Computed values

## Y2Ir2Cd [Immm, #71]
N12 results
volume per atom: 20.9 A^3/atom